First-principles data

Ti2ZrHfO8 in P1, No. 1; PBE; mean atomic volume 10.9 A^3/atom
Al4NiPtIrRu in Pmmm, No. 47; r2SCAN; mean atomic volume 13.1 A^3/atom